{"formula": "AlZn3Pd4(114) slab", "sg": "I4/mmm", "xc": "RPBE", "ΔE_C (RPBE) [eV]": 3.681, "CH3 adsorption energy (RPBE) [eV]": 1.03, "energy of adsorption of C minus that of CH3 using the Hammer–Hansen–Nørskov revised PBE (RPBE) functional [eV]": 2.65}
{"formula": "SnPd2Tb(110) slab", "sg": "Fm-3m", "xc": "RPBE", "ΔE_C (RPBE) [eV]": 2.705, "CH3 adsorption energy (RPBE) [eV]": 0.75, "energy of adsorption of C minus that of CH3 using the Hammer–Hansen–Nørskov revised PBE (RPBE) functional [eV]": 1.95}
{"formula": "RuSi2", "sg": "Cmce", "xc": "RPBE", "remark": "+2.94 eV on another face", "ΔE_C (RPBE) [eV]": 3.33}
{"formula": "Ga2Fe5Si(010) slab", "sg": "C2/m", "case": "slab: large", "xc": "RPBE", "remark": "relaxed again into space group R-3m", "ΔE_C (RPBE) [eV]": 1.84, "ΔE_O (RPBE) [eV]": -0.44, "difference in energy of adsorption (C minus O) at the GGA-RPBE level [eV]": 2.29}
{"formula": "β-W-type InNb3(211) slab", "xc": "RPBE", "ΔE_C (RPBE) [eV]": 0.63}
{"formula": "Cu4Sc3Ge4(121) slab", "sg": "Immm", "xc": "RPBE", "ΔE_C (RPBE) [eV]": 2.65}
{"formula": "Al2Fe3Si3(010) slab", "sg": "P-1", "xc": "RPBE", "ΔE_C (RPBE) [eV]": 2.17}
{"formula": "chalcopyrite AlAgTe2(110) slab", "xc": "RPBE", "ΔE_C (RPBE) [eV]": 4.10}